## monoclinic HfO2 [P21/c], interstitial B, charge 0, spin 1/2, about C1 symmetry
r²SCAN on HSE06 geometries results
remark: this charge is never the stable one
total boron spin population: 0.42 electrons
total hafnium spin population: 0.28 electrons
total oxygen spin population: 0.30 electrons

## c-boron nitride, B_{i} center, q = +2, S = 1/2, approximately C_3v symmetry
DFT-HSE06 results
remark: this charge is never the stable one
total boron spin population: 0.74 electrons
total nitrogen spin population: 0.26 electrons

## wurtzite gallium mononitride, N_{i}-B_{Ga}, +1 charge state, spin-1, near-Cs symmetry
PBEsol on HSE06 geometries results
total boron spin population: 0.06 electrons
total gallium spin population: 0.16 electrons
total nitrogen spin population: 1.78 electrons

## alpha-quartz silicon(IV) oxide, Ge_{Si}-B_{Si}, spin-1/2 center with charge 0 and roughly C1 symmetry
DFT-HSE06 results
total boron spin population: 0.00 electrons
total germanium spin population: -0.01 electrons
total oxygen spin population: 1.01 electrons
total silicon spin population: 0.00 electrons

## 4H-carborundum, O_{i}-B_{C}, 4H, C(k) site, q = +2, S = 1/2, approx. Cs symmetry
DD-PBE0 on HSE06 geometries results
total boron spin population: 0.26 electrons
total carbon spin population: 0.37 electrons
total oxygen spin population: 0.12 electrons
total silicon spin population: 0.25 electrons

## beta-trisilicon tetranitride [P63/m, hexagonal], C_{Si}-B_{Si}, spin-1/2 center with charge 0 and roughly C1 symmetry
PBEsol on HSE06 geometries results
total boron spin population: 0.00 electrons
total carbon spin population: 0.00 electrons
total nitrogen spin population: 0.97 electrons
total silicon spin population: 0.03 electrons

## elemental silicon-I, Mn_{i}-B_{Si}, 0 charge state, spin-2, near-Cs symmetry
r²SCAN on HSE06 geometries results
total boron spin population: 0.06 electrons
total manganese spin population: 3.46 electrons
total silicon spin population: 0.48 electrons

## sinoite (disilicon dinitride oxide), V_{N}-B_{Si}, spin-1/2 center with charge -1 and roughly C1 symmetry
DD-PBE0 on HSE06 geometries results
remark: this charge is never the stable one
total boron spin population: 0.28 electrons
total nitrogen spin population: 0.16 electrons
total oxygen spin population: 0.09 electrons
total silicon spin population: 0.47 electrons

## zinc-blende Si0.5Ge0.5, B_{i} center, atomically ordered alloy, nearly Cs-symmetric defect with q = 0 and S = 1/2
PBEsol on HSE06 geometries results
remark: this charge is never the stable one
total boron spin population: 0.01 electrons
total germanium spin population: 0.62 electrons
total silicon spin population: 0.36 electrons

## periclase (magnesium monoxide), B_{Mg} center, q = 0, S = 1/2, approximately C_3v symmetry
DD-PBE0 on HSE06 geometries results
total boron spin population: 0.68 electrons
total magnesium spin population: 0.04 electrons
total oxygen spin population: 0.28 electrons

## diamond-cubic germanium, V_{Ge}-B_{Ge}, lattice parameters fixed at measured values, defect charge 0, total spin 1/2, approximate point group Cs
r²SCAN on HSE06 geometries results
remark: sensitive to the k-mesh
total boron spin population: 0.01 electrons
total germanium spin population: 0.99 electrons